orthorhombic Sn3SrSe4 (Cmmm) by r²SCAN+rVV10 -> average partial charge on strontium by Bader partitioning 1.48 e, average partial charge on tin by Bader partitioning 0.93 e, average partial charge on selenium by Bader partitioning -1.07 e
tetragonal Rh2Mg3 (P4/mbm) by DFT-r2SCAN -> R(450 nm) 46 %, R(550 nm) 50 %, R(633 nm) 57 %, R(650 nm) 57 %
Nb4V3Rh (P4/mmm) by DFT-r2SCAN -> electric field gradient V_zz at Nb 1.59 ×10²¹ V/m², Nb quadrupolar asymmetry parameter η_Q 0.45, magnitude of the Nb quadrupole coupling constant 12.3 MHz, highest zero-field quadrupole resonance frequency of the Nb nuclei 2.01 MHz, electric field gradient V_zz at Rh 1.82 ×10²¹ V/m², Rh quadrupolar asymmetry parameter η_Q 0.00
monoclinic TaTiLaO6 (C2) by r²SCAN shifted to the HSE06 gap -> direct absorption edge (α = 1 μm⁻¹) 5.32 eV, calculated excess of the optical onset over the energy gap 0.15 eV, direct absorption edge (α = 10 μm⁻¹) 5.43 eV, α_direct at λ = 589 nm 0.00 per μm, limiting efficiency of a 0.5-micrometre-thick solar cell based on the direct absorption spectrum 0.0 %
monoclinic PaLi2Cs2Se4 (C2/m) by r²SCAN+rVV10 -> electric field gradient V_zz at Cs -6.46 ×10²¹ V/m², Cs quadrupolar asymmetry parameter η_Q 0.05, magnitude of the Cs quadrupole coupling constant 0.536 MHz, highest zero-field quadrupole resonance frequency of the Cs nuclei 0.115 MHz, electric field gradient V_zz at Li -0.05 ×10²¹ V/m², Li quadrupolar asymmetry parameter η_Q 0.76
C4H14Br4N2Pd (P21/c) by r²SCAN+rVV10 shifted to the HSE06 gap -> static refractive index n(0) 2.10, clamped-ion dielectric permittivity ε(∞) 4.39, index of refraction n for 589 nm light 2.68, zero-frequency electronic birefringence Δn(0) 0.259, birefringence Δn at 589 nm 0.978, direct absorption edge (α = 1 μm⁻¹) 2.34 eV
K2ICl (R-3m) by r²SCAN+rVV10 -> magnitude of the I quadrupole coupling constant 94.8 MHz, highest zero-field quadrupole resonance frequency of the I nuclei 28.4 MHz, electric field gradient V_zz at Cl -1.22 ×10²¹ V/m², Cl quadrupolar asymmetry parameter η_Q 0.00, magnitude of the Cl quadrupole coupling constant 2.41 MHz, highest zero-field quadrupole resonance frequency of the Cl nuclei 1.21 MHz
tetragonal ZnAu4Sr2Ge3 (P-4m2) by DFT-r2SCAN -> g(E_F) 0.42 per eV per atom